Computed values

## SnPbS2, (110) film, about 12 Å thick ({100} on the underlying cubic axes), with Mg for the outermost Pb
rev-vdW-DF2 results
calculated lowest direct band-gap energy E_dir: 1.141 eV

## PtSnS4 in P-3m1, with +2% equibiaxial strain applied parallel to (0001)
PBE+D3(BJ) results
lattice parameter a: 3.687 angstrom
c: 10.32 angstrom

## Sn3Si5Ge4 in P31m
MACE-MPA-0 (machine-learned potential) results
polycrystalline shear modulus in the Voigt-Reuss-Hill approximation: 31.62 GPa
E_VRH: 81.86 GPa
highest phonon frequency at q = 0 for the cell used in the calculation: 321.3 1/cm
E_mix (ref. SnGe3 and SnSi3, both P3m1): 13.71 meV per atom
ν_H: 0.294
empirically estimated Vickers hardness: 4.775 GPa

## ZnHgSeTe in R3m, Bi atom occupying a Te lattice site, 1 of 7 replaced
PBEsol results
ΔE_sub: 1.1 eV